Calculated properties

ZrTa7C4 (P3m1, trigonal)
functional: GGA-PBEsol
remark: doubtful
enthalpy of mixing ΔH_mix from the P-3m1 end members Zr2C and Ta2C: 17.76 meV per atom